Calculated properties

WMo2Si6 (space group Fmmm), (001) surface, 6.8 Å film by PBEsol → calculated VBM–CBM gap 0.00 eV